DFT results

1. TiN(100) (clean surface), surface Ti atom (bonded to 6 N; 2.2 Å below the surface's top heavy atom; one of 13 alike): RPBE ΔSCF on r2SCAN+rVV10 geometries (remark: its lab check passed, but had no case like this) Ti 2p3/2 relative binding energy (substrate line set to zero) -0.15 eV